Simulation summary

monoclinic AlB3As4 (C2/m, #12) by r2SCAN+D3(BJ) → energy of formation 0.01 eV per atom
NiCu2Zn (P4/mmm), -0.8% uniaxial strain along [110] by revPBE → calculated band gap 0.00 eV
ZnAl2O4 spinel (Fd-3m), -1.2% biaxial strain in the (001) plane by r2SCAN → density 4.668 g/cm³, mean distance to the nearest neighbour 1.904 Å, shortest distance from Zn to its first shell of neighbours 1.941 Å, longest distance from Zn to its first shell of neighbours 1.941 Å, strain normal to the (001) plane 1.301 % [experiment: unstrained ZnAl2O4 (Fd-3m): density = 4.5 g/cm³]
tetragonal FeCo2Cu (P4/mmm, #123), constrained to the FeCo2Pd lattice by PBEsol → density of states within about 0.2 eV of the Fermi level 0.803 states/eV per atom, mean Fermi velocity 3.242 10⁵ m/s, spin polarisation near the Fermi level -57.11 %, largest spin moment on one atom 2.727 μB
monoclinic HgZn3S2Se2 (Cm, #8) by PBEsol → energy of formation -0.58 eV per atom
zinc-blende GaSb (F-43m) by PW91 → volume 29.8 Å³ per atom
tetragonal AgScF4 (P4/mmm, #123) by LDA → calculated band gap 1.96 eV
fluorite-type PtAl2, +1% isotropic strain within the (001) plane by RPBE → density of states within about 0.2 eV of the Fermi level 0.406 states/eV per atom, mean Fermi velocity 9.767 10⁵ m/s, energy relative to the unstrained cell 1.583 meV/atom, mean in-plane stress, positive in tension 1.476 GPa
orthorhombic HfSnO4 (Cmmm, #65), -1% axial strain in the [010] direction by LDA → calculated band gap 2.02 eV
Zr2VRu3Si3 (Amm2) by RPBE → density of states within about 0.2 eV of the Fermi level 0.622 states/eV per atom, spin polarisation near the Fermi level 22.68 %, largest spin moment on one atom 0.979 μB
L10 PtNi (P4/mmm), at 4 GPa by PBEsol → volume 12.5 Å³ per atom
K4Sb3Br3 (Cm) by revPBE+D3(BJ) (remark: doubtful: it includes the strain energy of another functional's geometry) → energy of formation -1.01 eV per atom
tetragonal HfGeSi2O8 (I-4m2, #119), +0.8% isotropic strain within the (001) plane by PBE → strain normal to the (001) plane -0.566 %
Nb3WO8 (C2/m), -0.75% uniaxial strain along [010] by PBE (remark: doubtful: the average over energy may be far from the value at the Fermi level itself, and can even change the other way) → density of states within about 0.4 eV of the Fermi level 0.450 states/eV per atom
tetragonal Bi2Cd (I4/mmm, #139) by PBE+D3(BJ) → density 10.53 g/cm³, mean distance to the nearest neighbour 3.312 Å, lattice constant a 3.388 Å, lattice constant c 14.58 Å, mean distance from the Cd site to its 8 nearest neighbours 3.312 Å
Ga4Te2SeS, two-dimensional crystal, in-plane strain: +2.4%, biaxial by LDA (remark: doubtful) → electron affinity 4.45 eV